Calculated properties

With r2SCAN meta-GGA, we obtain for In_{C} in C1 N4 Si2 in #41 a local magnetic moment on the In atom in charge state +2, within its PAW sphere of -0.01 Bohr magnetons and a local magnetic moment on the In atom in charge state -2, within its PAW sphere of 0.26 Bohr magnetons.